First-principles data

EuAuIn intermetallic in #62
functional: DFT-PBE
largest site-resolved magnetic moment: 6.78 μ_B
net magnetization: 1.07 T
magnitude of the spin polarization at the Fermi level: 39 %
energy by which FM order is favored over the best competing order: 2 meV per magnetic atom

potassium palladium phosphide KPd4P2 in #65
functional: r2SCAN+rVV10
cell volume per atom: 18.6 Å³/atom

bismuth gallium iridium oxide BiGaIrO6 in #149
functional: DFT (r2SCAN)
total magnetic moment per atom: 0.00 μB per atom

manganese nickel phosphide MnNiP in #123
functional: r2SCAN+rVV10
total magnetic moment per atom: 0.00 μB per atom

Mo3GeSi5 in I4mm
functional: DFT (r2SCAN)
total magnetic moment per atom: 0.00 μB per atom

CsCdAs in P4/nmm
functional: r2SCAN+rVV10
cell volume per atom: 30.9 Å³/atom

lithium manganese cadmium phosphide Li2Mn4CdP4 in #115
functional: DFT (r2SCAN)
crystallographic density Dx: 3.93 g/cm³
formation energy with respect to competing phases: 6 meV per atom
cohesive energy per atom: 3.40 eV per atom

copper chromium zirconium selenide CuCrZrSe4 in #8
functional: r2SCAN+rVV10
largest site-resolved magnetic moment: 2.94 μ_B
net magnetization: 0.00 T
energy by which FM order is favored over the best competing order: -1 meV per magnetic atom

Ca3Mn5O12 in R3
functional: DFT (r2SCAN)
E_form: -2.44 eV per atom

sodium niobium oxide NaNbO2 in #194
functional: DFT (r2SCAN)
incompressibility: 163 GPa

calcium cadmium arsenide CaCdAs2 in #11
functional: r2SCAN+rVV10
crystallographic density Dx: 5.51 g/cm³
cohesive energy per atom: 3.13 eV per atom
Fermi-level density of states: 0.112 per eV per atom

F6 K1 Sb1 in #163
functional: hybrid DFT (HSE06)
calculated band-gap energy: 8.04 eV

barium silver germanide BaAg2Ge2 in #139
functional: DFT-PBEsol
crystallographic density Dx: 7.48 g/cm³
Fermi-level density of states: 0.35 per eV per atom

B4 C1 Ta3 in #194
functional: DFT (r2SCAN)
crystallographic density Dx: 12.94 g/cm³
formation energy with respect to competing phases: 32 meV per atom
cohesive energy per atom: 7.73 eV per atom
Fermi-level density of states: 0.21 per eV per atom

Ag2MnTe2 in Ibam
functional: r2SCAN+rVV10
calculated band-gap energy: 0.00 eV

CuMnO2 in C2/m
functional: DFT-PBE
crystallographic density Dx: 5.28 g/cm³
formation energy with respect to competing phases: 51 meV per atom
cohesive energy per atom: 4.63 eV per atom
measured: density = 5.49 g/cm³ (crednerite, calculated from cell)

Ca1 H1 Mn1 N1 in #166
functional: r2SCAN+rVV10
total magnetic moment per atom: 0.00 μB per atom

Cs2 Sb2 Si1 in #72
functional: r2SCAN+rVV10
total magnetic moment per atom: 0.00 μB per atom

Be1 O6 P2 in #5
functional: GW (G₀W₀@r2SCAN)
calculated band-gap energy: 9.97 eV

CsCuF6 in P42/mcm
functional: DFT (r2SCAN)
calculated band-gap energy: 1.31 eV

Bi3 O2 Se3 in #139
functional: hybrid DFT (HSE06)
calculated Eg^dir: 0.91 eV

Co2TaSn intermetallic in #139
functional: DFT-PBE
total magnetic moment per atom: 0.36 μB per atom

CuPN2 in I-42d
functional: DFT-PBE
total magnetic moment per atom: 0.00 μB per atom

CdTl2SnPo4 in I-42m
functional: r2SCAN+rVV10
cell volume per atom: 34.3 Å³/atom